First-principles data

We ran r2SCAN+U shifted to the HSE06 gap on WZrO₄ (space group I4₁/amd, No. 141) and found that its static index of refraction (electronic only) is 2.38, its ion-clamped dielectric constant is 5.65, its refractive index at 589 nm is 2.46, its birefringence Δn at long wavelengths is 0.009, its birefringence at 589 nm is 0.015 and its E_onset (direct absorption, α = 1/μm) is 3.03 eV. We ran r2SCAN meta-GGA on Ir₃Mo₂Mg (space group P4/mmm, No. 123) and found that its L* is 83, its redness (a*) is -1, its yellowness (b*) is 1 and its C*ab is 1. We ran r2SCAN+rVV10 shifted to the HSE06 gap on IrTb₆Br₁₀ (space group P1̄, No. 2) and found that its static index of refraction (electronic only) is 2.72, its ion-clamped dielectric constant is 7.43, its refractive index at 589 nm is 2.42, its birefringence Δn at long wavelengths is 0.408, its birefringence at 589 nm is 0.451 and its E_onset (direct absorption, α = 1/μm) is 0.54 eV. We ran r2SCAN meta-GGA on Al₂NiS₄ (space group Imma, No. 74) and found that its Ni 3d orbital occupancy per atom is 8.4, its occupied Ni 3d band centre relative to the VBM is -2.81 eV, its Al 3p orbital occupancy per atom is 1.7, its S 3p orbital occupancy per atom is 4.8 and its occupied S 3p band centre relative to the VBM is -3.20 eV. When Nb2PtZn3 (space group P63/mmc) is calculated with r2SCAN meta-GGA, the C11 is 294 GPa, the C12 is 118 GPa, the C13 is 130 GPa, the C33 is 300 GPa and the C44 is 95.3 GPa. We ran r2SCAN meta-GGA on GaAgLaCa (space group F4̄3m, No. 216) and found that its unscreened plasma frequency is 4.21 eV, its vF,rms is 4.95 ×10⁵ m/s and its ρλ is 15.1 ×10⁻¹⁶ Ω m². When NiY₂Ge₆ (space group Amm2, No. 38) is calculated with r2SCAN meta-GGA, the imaginary part of the dielectric constant due to interband transitions at 0.5 eV is 52, the imaginary part of the dielectric constant due to interband transitions at 0.75 eV is 45, the imaginary part of the dielectric constant due to interband transitions at 1 eV is 44, the imaginary part of the dielectric constant due to interband transitions at 1.25 eV is 30, the imaginary part of the dielectric constant due to interband transitions at 1.5 eV is 28 and the imaginary part of the dielectric constant due to interband transitions at 2 eV is 22. We ran r2SCAN meta-GGA on SrNbO3 (space group P4/mbm) and found that its C11 is 266 GPa, its C12 is 123 GPa, its C13 is 120 GPa, its C33 is 370 GPa, its C44 is 72.7 GPa and its C66 is 138 GPa.